bare Mo(110) slab, reaction Hf(NMe2)4 → C8H23HfN4* + H* (by C-H scission; Hf(NMe2)4 = tetrakis(dimethylamido)hafnium), 1.12 nm² periodic slab, gas held at 10 Pa; transition-state theory on rev-vdW-DF2//r2SCAN+rVV10 (remark: this method missed its lab check on sticking probabilities); Arrhenius activation energy of the reaction from the adsorbed state (250 °C): 0.30 eV; log10 of the rate constant of the reaction from the adsorbed state in s⁻¹ (250 °C): 10.3; log10 of the reverse rate constant in s⁻¹ (250 °C): 2.4; log10 of the reaction probability per collision (250 °C): 0.0
bare Ru(0001) slab, reaction Hf(NMe2)4 → C8H23HfN4* + H* (by C-H scission; Hf(NMe2)4 = tetrakis(dimethylamido)hafnium) at a full inhibitor layer of butylamine (bound by BuNH2 → C4H10N* + ½ H2; 2.5 per nm²), less one molecule per cell,, 1.57 nm² periodic slab, gas held at 10 Pa; transition-state theory on r2SCAN+rVV10 (remark: not checked against measurements; with estimated vibrations); Arrhenius activation energy of the reaction from the adsorbed state (250 °C): 0.38 eV; log10 of the prefactor of the reaction from the adsorbed state in s⁻¹ (250 °C): 13.1; log10 of the rate constant of the reaction from the adsorbed state in s⁻¹ (250 °C): 9.4; log10 of the reverse rate constant in s⁻¹ (250 °C): 3.1; log10 of the reaction probability per collision (250 °C): 0.0